First-principles data

| crystal | space group | method | result |
|---|---|---|---|
| SrAl2Ge2O8 | C2/c | DFT-r2SCAN | mean Bader basin volume (Sr) 18.3 Å³; mean Bader basin volume (Al) 3.6 Å³; mean Bader basin volume (Ge) 8.0 Å³; mean Bader basin volume (O) 18.3 Å³ |
| CaLaPd | P21/c | DFT-r2SCAN | mean Bader basin volume (Ca) 19.7 Å³; mean Bader basin volume (La) 38.3 Å³; mean Bader basin volume (Pd) 35.6 Å³ |
| MgIr<sub>2</sub>Zn<sub>6</sub> | R-3m, No. 166 | DFT-r2SCAN | mean Bader basin volume (Mg) 5.3 Å³; mean Bader basin volume (Ir) 21.2 Å³; mean Bader basin volume (Zn) 13.0 Å³ |
| RhAu<sub>3</sub>Zn<sub>7</sub> | Cmcm, No. 63 | DFT-r2SCAN | mean Bader basin volume (Rh) 17.1 Å³; mean Bader basin volume (Au) 20.6 Å³; mean Bader basin volume (Zn) 12.8 Å³ |